DFT results

compound, symmetry, case, measured, functional, remark, result
In6Sn, R-3, -, -, DFT-PBEsol, -, formation energy from the elements 0.01 eV atom⁻¹
ε-Fe5Al8, -, "Pt_{Fe} center (12-fold site), 1 in every 10 substituted", -, DFT-PBEsol, -, density of states within about 0.4 eV of the Fermi energy 0.525 states/eV per atom; near-EF spin polarization -49.63 %; net magnetic moment of the simulation cell (spin only) 12.97 μ_B; largest on-site spin moment 1.888 μ_B
BaMg2Ge2, I4/mmm, "Li substituting for Mg, 1 in 10", -, DFT-r2SCAN, -, substitution energy -0.12 eV
Sn3PtS7Te, R3m, "Bi_{Sn} center, 1 in every 6 substituted", -, DFT-HSE06, doubtful: it includes the strain energy of another functional's geometry, substitution energy 1.31 eV
SrMg2Pd, Cmcm, "La_{Sr} center, 1 in every 8 substituted", -, v2-sregTM, -, density of states within about 0.4 eV of the Fermi energy 0.574 states/eV per atom
Fe6Mn2Co, R-3, -, -, PBEsol+SOC, -, density of states within about 0.4 eV of the Fermi energy 1.128 states/eV per atom; largest on-site spin moment 2.091 μ_B; maximum absolute m_orb over all atomic sites 0.074 μ_B; mixing energy relative to Fe2Co and Fe2Mn in the P-3m1 structure 7.525 meV atom⁻¹
Ta5Mo2, R-3m, "(0001) surface, 19.5 Å film", -, HISS, -, computed band gap 0.00 eV
Sr2RhH5, I4mm, -, "Sr2RhH5 (fluorite-type metal lattice, Fm-3m): density 4.2 g/cm³", DFT-HSE06, -, unit cell dimension a 5.332 Å; lattice constant c 7.749 Å; ρ 4.268 g/cc; average distance from each atom to its closest neighbor 1.937 Å; average bond length from Sr to its 10 closest atoms 2.703 Å